Calculated properties

Zr₆CO₂ (P3̄1m), (101̄0)-oriented surface, thickness t = 14.6 Å by DFT-HSE06 → vacuum work function 3.04 eV
Rb₂KOCl (Cmcm) by SOGGA → calculated maximum bandgap in the neighbourhood of the Fermi energy 1.158 eV, calculated energy separation between the highest filled and lowest empty states 1.158 eV
SnGe₄CSi₂ (P1) by SevenNet-0 (machine-learned potential) → mean atomic volume 20.3 Å3/atom
CsVMo₂O₈, thin (101̄0)-oriented layer, around 15 Å in thickness by DFT-PBEsol → maximum site-projected spin moment 1.242 Bohr magnetons